{"formula": "Nb3S3SeTe2", "sg": "Cm, no. 8", "xc": "r2SCAN+D3(BJ)", "average distance from the Nb site to its 6 nearest neighbors [Å]": 2.603}
{"formula": "AlNbO4", "sg": "P2/c, no. 13", "xc": "DFT (r2SCAN)", "average distance from the Nb site to its 6 nearest neighbors [Å]": 2.004}
{"formula": "Nb2S3Se", "sg": "Pm, no. 6", "xc": "r2SCAN+D3(BJ)", "average distance from the Nb site to its 6 nearest neighbors [Å]": 2.505}